First-principles data

We ran DD-PBE0 on HSE06 geometries on an O–Se defect pair (Oᵢ–Se_Si) in c-silicon (charge +1, spin 1/2, about Cs symmetry, nucleus: Si with 4 Si at 2.35 to 2.36 Å, 5.83 Å from the atom with the most spin, mean of 2 alike) (remark: probably depends on the cell's size; the isotropic part lacks core polarization) and found that its isotropic ²⁹Si hyperfine coupling a is -18.5 MHz and its axial ²⁹Si hyperfine coupling b (A∥ = a + 2b) is -0.59 MHz.
When an O–F defect pair (Oᵢ–Fᵢ) in zinc-blende GeSi (an ordered alloy, charge 0, spin 1/2, about Cs symmetry, nucleus: Si with 4 Ge at 2.39 to 2.43 Å and 1 F at 2.70 Å, 6.13 Å from the atom with the most spin, mean of 2 alike) is calculated with r²SCAN on HSE06 geometries (remark: this charge is never the stable one; sensitive to the k-mesh; the isotropic part lacks core polarization), the isotropic ²⁹Si hyperfine coupling a is -10.9 MHz and the axial ²⁹Si hyperfine coupling b (A∥ = a + 2b) is -3.13 MHz.
When a vanadium-for-Si substitution in 4H-silicon carbide (4H polytype, charge 0, spin 1/2, on the quasi-cubic site of Si, about Cs symmetry, nucleus: Si with 4 C at 1.88 to 1.90 Å, 3.13 Å from the atom with the most spin) is calculated with PBEsol on HSE06 geometries (remark: a mean over unlike nuclei or directions; not a gapped ground state in this method; the isotropic part lacks core polarization), the isotropic ²⁹Si hyperfine coupling a is -10.4 MHz and the axial ²⁹Si hyperfine coupling b (A∥ = a + 2b) is -0.45 MHz.
We ran PBEsol on HSE06 geometries on C on O's site next to S on O's site in alpha-quartz SiO2 [P3221] (charge +1, spin 1/2, about C1 symmetry, nucleus: Si with 3 O at 1.60 to 1.64 Å and 1 C at 1.86 Å, 1.86 Å from the atom with the most spin) (remark: the isotropic part lacks core polarization) and found that its isotropic ²⁹Si hyperfine coupling a is 24.4 MHz and its axial ²⁹Si hyperfine coupling b (A∥ = a + 2b) is -2.24 MHz.